Calculated properties

* Sn2GeSSe5 in P3m1, Si on the Sn site (site 1 of 2), 1 out of 8: r²SCAN+D3(BJ) a-axis lattice constant 3.699 angstrom, c 18.48 angstrom, mean dopant–neighbour distance over the 6 closest atoms 2.505 angstrom, volume change per atom -1.558 %
* BaPdSbO6 in P312: DFT-r2SCAN average DOS within approximately ±0.4 eV of the Fermi level 0.610 states/eV per atom